Calculated properties

Crystal; Space group; System; Method; Remark; Result
tungsten; No. 229; Au replacing W at a ⟨100⟩ dislocation of edge character, b = ⟨100⟩, line direction ⟨011⟩, slip plane (011), defect spacing of 8.9 Å along the line; PBEsol; -; "d_NN(Au) in the bulk 2.78 Å; q_Löwdin(Au), bulk 0.66 e"
gaseous Rh(O2CH)3; -; name: tris(formato)rhodium; binary-encounter-Bethe (BEB) theory on G0W0 levels//ωB97X-D3(BJ); not checked against measurements; "total electron-impact ionization cross section at 12 eV 0.359 Å²; total electron-impact ionization cross section at 15 eV 2.08 Å²; total electron-impact ionization cross section at 20 eV 5.80 Å²; total electron-impact ionization cross section at 30 eV 12.1 Å²; total electron-impact ionization cross section at 50 eV 18.2 Å²; total electron-impact ionization cross section at 70 eV 20.3 Å²"
surface reaction cyclo[CH(SiCl2)CHCHCHCH]* → (C5H5)* + SiCl2* over the Si-terminated (110) plane of Mo5Si3; -; -; rev-vdW-DF2; this method missed its lab check; activation energy (E_a) relative to the adsorbed reactant state 0.92 eV
2H-stacked MoTe2 (P63/mmc) in which vanadium substitutes for 4.17% of the molybdenum atoms (impurity density 5.4×10²⁰ cm⁻³); -; bulk layered phase, periodic dopants (q = 0), cell fixed to the undoped r2SCAN+rVV10 lattice; r2SCAN on r2SCAN+rVV10 geometries; the same calculation in HSE06 missed its lab check; spin-orbit-induced change in the Drude effective mass of the dopant-free host with the same number of holes in rigid bands -1 %
gaseous TiF(NMe2); -; name: (dimethylamido)fluorotitanium; binary-encounter-Bethe (BEB) theory on G0W0 levels//ωB97X-D3(BJ); not checked against measurements; "maximum total ionisation cross section by electron impact 14.0 Å²; electron energy at the peak of the ionisation cross section 80 eV"
cubic yttrium oxide; -; Ge(Y)–Al(Y) pair, Q = +1 e, one Y site with CN = 6, d(Y–O) = 2.28 Å, the other with CN = 6, d(Y–O) = 2.25–2.33 Å; r2SCAN; -; "O QTAIM charge (single atom, 2.8 Å from the defect centre, higher-valued of 2 site types there) -1.39 e; Y Bader charge (one atom, 3.0 Å from the defect center) 2.22 e; O Bader charge (one atom, 3.4 Å from the defect center) -1.43 e; O Bader charge (one atom, 3.5 Å from the defect center) -1.54 e; Y Bader charge (one atom, 3.6 Å from the defect center) 2.21 e; O Bader charge (one atom, 3.7 Å from the defect center) -1.55 e"
α-cristobalite SiO2(101) with 4.9 single silanols per nm²; -; "surface O atom (bonded to Si, and to Si of the adsorbate; 0.3 Å below the adsorbate-free surface's top heavy atom) beside the adsorbed product of the step O-Si(OEt)3* + O3 → O-Si(OEt)2(OCHMe-OOOH)* (earlier: Si(OEt)4 binds at O-H and loses OEt as EtOH), coverage 0.61 per nm²"; HSE06 ΔSCF on r2SCAN+rVV10 geometries; "its lab check passed, but had no case like this; the product may have lower forms"; "O 1s BE (vs. E_vac of the adsorbate-free surface, one-point calibration to experiment) 538.20 eV; O 1s relative binding energy (substrate line set to zero) 0.25 eV"
rock-salt magnesium oxide; -; Cu(Mg) defect, charge +1, spin 1, about Oh symmetry, nucleus: Cu with 6 O at 2.03 Å, part of the defect and with the most spin; HSE06; "transition-metal guests' couplings missed their lab check; much of the isotropic part may be the PAW potential's error; the orbital term is left out, and may be large"; isotropic ⁶³Cu HFCC -303 MHz
AlI3* → AlI2* + I* on Al/Ni-terminated NiAl(110) with 1.2 iPr-dad per nm²; -; 1.64 nm² cell, iPr-dad: 1,4-diisopropyl-1,4-diazabutadiene; harmonic transition-state theory on optB88-vdW//rev-vdW-DF2; "the same calculation in rev-vdW-DF2 missed its lab check on clean surfaces' barriers; an adsorbed state may be short-lived; an earlier saddle may be higher; may be too fast, as any rise to the separated fragments isn't counted"; "log10 of the forward rate constant in s⁻¹ at 200 °C 10.6; log10 of the forward rate constant in s⁻¹ at 300 °C 10.9; log10 of the forward rate constant in s⁻¹ at 400 °C 11.1"
monoclinic hafnium oxide; No. 14; Rh(i) defect, charge +2, spin 1/2, about Ci symmetry, nucleus: Hf with 7 O at 2.02 to 2.29 Å, 4.72 Å from the atom with the most spin, mean of 2 alike; PBEsol on HSE06 geometries; -; spin density integrated over the atom's Voronoi cell 0.008 electrons
hydroxylated α-Al2O3(0001), with 15.3 bridging OH per nm²; -; reaction O-H* + YCp3 → O-Y(C5H5)2* + CpH (first ligand exchange), simulation cell of area 1.37 nm²; HSE06-D3(BJ)//r2SCAN+rVV10; -; "calculated initial band gap E_g of the thin slab with its surface states 5.65 eV; slab HOMO energy vs. vacuum before reaction -6.32 eV; vacuum-referenced LUMO level of the slab prior to the reaction -0.67 eV; calculated post-reaction bandgap of the thin slab with surface states included and any volatile product desorbed 3.79 eV; position of the slab's highest filled level on the vacuum scale following the reaction and release of any volatile product -5.47 eV; slab LUMO energy relative to vacuum after the reaction step (any gaseous product removed) -1.67 eV"
a-InGaO (In:Ga = 1:1); -; "O atom (bonded to 2 In and 2 Ga; 2.84 Å from the defect) at an O vacancy with one H 3.4 Å away (charge -1; as H on metal; the missing O was bonded to 3 In and 1 Ga; the metals nearest to the vacant site are In at 1.5 Å, In at 2.0 Å, Ga at 2.2 Å, In at 3.3 Å and Ga at 3.6 Å)"; HSE06 on r2SCAN geometries; "such values missed their lab check; a learned potential made the glass; metals trap two of the electrons, and in HSE06 such forms are almost never as stable as charge +1"; ¹⁷O NMR quadrupolar coupling parameter C_Q -2.44 MHz
interstitial O in amorphous In-Ga-Zn oxide (In:Ga:Zn = 1:4:1); -; mean over sites; HISS; "a learned potential made the glass; not checked against measurements; it may sooner change its charge at most sites; a lower hop is often missed"; lowest single-hop barrier (charge 0, the O-O bond passes to another pair of O) 1.73 eV
cleavage of SiH3Cl* into SiH2Cl* and H* on CoSi(100) with Co/Si termination and 1.9 preadsorbed EtCp per nm²; -; A = 1.56 nm²; RPBE//rev-vdW-DF2; it may split as it lands; activation energy (E_a) relative to the adsorbed reactant state 0.41 eV
Bi3SbTe6; No. 166; B(Te) defect, ordered-alloy cell, site 3a, Bi coordination number 6, mean interatomic distance to these Bi atoms 3.26 Å; r2SCAN+rVV10 with HSE06 band edges; "spin-orbit coupling matters here, and is left out; an unsure finite-size correction; this method missed its lab check"; "charge-state transition level (5+/3−) referenced to the VBM 0.31 eV; charge-state transition level (5+/3−) under the CBM 0.39 eV"
wurtzite gallium nitride; No. 186; Ir(Ga) defect, charge -1, spin 3/2, about C3v symmetry, nucleus: Ga with 4 N at 1.91 to 1.95 Å, 3.25 Å from the atom with the most spin, mean of 3 alike; HSE06; the isotropic part lacks core polarization; "A_iso(⁶⁹Ga) 4.36 MHz; axial hyperfine coupling constant b of ⁶⁹Ga (with A∥ = a + 2b) -0.66 MHz"
2H-WSe2:Sb (P63/mmc, 6.25% Se-site substitution, [Sb] = 2.0×10²¹ cm⁻³); -; bulk layered host at its undoped r2SCAN+rVV10 lattice constants, regularly spaced neutral dopants, without spin-orbit effects; HSE06 on r2SCAN+rVV10 geometries; "not checked against measurements; unreliable, as the coarse k-mesh may polarize the carriers falsely"; "magnetic moment per dopant atom 0.36 μ_B; spin magnetic moment at the Sb site 0.07 μ_B; magnetization on the sites adjacent to Sb 0.12 μ_B"
beta-silicon carbide; -; B(Si)–B(Si) pair, 3C polytype, charge -1, Cs symmetry, local vibrational mode: the highest of 4, mostly of atoms other than the defect's B and B, in a phonon gap; RPBE at r2SCAN's lattice; its lab check passed, but had no case like this; mode frequency (harmonic) 714 cm-1
a-InZnO (In:Zn = 1:2); -; metal atom (of those within 4 Å) whose 1s level changes most at interstitial H (charge +1); r2SCAN; "such values missed their lab check, which had only other elements; a learned potential made the glass; some sites include a lasting rearrangement of the glass"; "site-averaged magnitude of C_Q for ¹¹⁵In (6 sites with In in that position) 205 MHz; ¹¹⁵In nuclear quadrupole coupling constant C_Q (absolute value, minimum over 6 indium sites) 122 MHz; maximum magnitude of the ¹¹⁵In quadrupolar coupling constant C_Q over 6 In sites 285 MHz; 1σ scatter of absolute ¹¹⁵In C_Q values over 6 sites occupied by In 68 MHz"
amorphous InGaZnO4 with 6.9 OH per nm²; -; reaction O-H* + ZrCp(NMe2)3 → O-Zr(C5H5)(NMe2)2* + HNMe2 (first ligand exchange), 1.16 nm² cell; HSE06-D3(BJ)//r2SCAN+rVV10; one patch of a glass that a learned potential made; slab LUMO energy relative to vacuum after the reaction step (any gaseous product removed) -3.01 eV
one H atom on unsupported monolayer graphene containing a six-atom ring vacancy with substitutional O at its 6 edge sites; -; at the landing position; RPBE-D3(0) on r2SCAN+rVV10 geometries; -; total magnetic moment 1 μ_B
a single W adatom on Mo(110) with Ru in a quarter of its top layer; -; -; r2SCAN+rVV10; the added element's arrangement is assumed; energy change on exchange with a surface atom -0.478 eV
titanium disilicide; No. 63; C bound to the Ti vacancy, carbon with 3 Si and 2 Ti in its coordination shell; r2SCAN; not checked against measurements; "E_b of interstitial C to the vacancy (no ZPE, E_b > 0 for attraction) 0.62 eV; vacancy trapping energy of interstitial carbon with zero-point correction (positive when trapping is favorable) 0.61 eV"
product complex of the gas-phase protolysis Ru(MeCp)2 + N2H4 → Ru(NH2NH)(MeCp) + MeCpH; -; "singlet; MeCpH: 1-methylcyclopentadiene"; ωB97M-V//ωB97X-D3(BJ); not checked against measurements; 298 K enthalpy referenced to the isolated reactants 123.4 kJ/mol
the gas-phase ion-pair formation e⁻ + Si(NMe2) → Si⁻ + NMe2⁺ (rearranged) + e⁻; -; -; CCSD(T)//ωB97X-D3(BJ); not checked against measurements; thermochemical threshold at 0 K 8.27 eV
rhombohedral bismuth selenide; No. 166; As(i) defect; r2SCAN+rVV10; -; "nearest-neighbor As-Se distance (charge state +3) 2.69 Å; nearest-neighbor As-Se distance (charge state -1) 2.34 Å"
dissociation of adsorbed cyclo[C(CC)CCHCHCH] into cyclo[C(CC)CCCHCH]* and H* on Al/Ru-terminated RuAl(110); -; -; optB88-vdW//rev-vdW-DF2; the same calculation in rev-vdW-DF2 missed its lab check; activation energy (E_a) relative to the adsorbed reactant state 1.00 eV
added rhodium atom in sp²-hybridized amorphous BN; -; in the 0 charge state, mean over the most stable site of each cell; r2SCAN; "this method missed its lab check; the glass is a bond-switching model; the guest binds to a flaw of the glass in some cells"; d_NN of Rh 1.99 Å
aqueous cleavage of the Si-H bond of Si(OSiH3)2(SiH3)-H (a cluster model of silicon's native oxide) by F⁻ with NH4⁺; -; 1 M pre-complexed etchant, +3 explicit H2O, associative route; LC-ωPBE-D3(BJ)/SMD//B3LYP-D4; "this method missed its lab check; the change with temperature is unreliable"; log10(k_Eyring/s⁻¹) per bond at 80 °C with 1 mol/L pre-associated etchant 1.4
a-InGaO (In:Ga = 3:1); -; "O atom (bonded to 4 In; 3.35 Å from the defect) at an O vacancy holding two H (charge 0; as two H on metals; the missing O was bonded to 4 In; nearest metals In at 2.2 Å, In at 2.2 Å, In at 2.2 Å, In at 2.4 Å and In at 3.7 Å)"; HSE06 on r2SCAN geometries; "such values missed their lab check; a learned potential made the glass"; ¹⁷O NMR quadrupolar coupling parameter C_Q -2.24 MHz
ruthenium monosilicide; No. 221; Sn diffusing by the vacancy mechanism, substitutional on the Si site, paired with V_Si; r2SCAN; "not checked against measurements; activation energies built on it missed their lab check"; "migration barrier in all three dimensions 2.71 eV; E_saddle,max (solute hops) − E_min (solute–vacancy pair) 2.71 eV"
non-crystalline In–Ga–Zn oxide with [In]:[Ga]:[Zn] = 4:1:1; -; O atom (of those within 4 Å) whose 1s level changes most at an O vacancy (charge +2); r2SCAN ΔSCF; "not checked against measurements; a learned potential made the glass; without the cell's charged background, about 0.2 eV higher per unit of positive charge; some sites include a lasting rearrangement of the glass"; "mean O 1s binding energy of the 6 sites bound to 4 In minus that of all O atoms in the defect-free film 0.28 eV; mean O 1s binding energy of the 4 sites bound to 1 In, 1 Ga and 1 Zn minus that of all O atoms in the defect-free film 0.23 eV"